## orthorhombic YCuMgS$_{3}$ (Pnma)
r2SCAN results
total magnetic moment per atom: 0.0 μB per atom

## tetragonal CdZnGe$_{2}$As$_{4}$ (I$\bar{4}$2m)
HSE06 results
calculated band gap E$_{g}$: 0.0 eV

## type-VIII clathrate Si
r2SCAN results
total magnetic moment per atom: 0.0 μB per atom

## Sc9Al4N6 (Cmcm)
r2SCAN results
elastic shear modulus: 82 GPa
modulus of elasticity: 205 GPa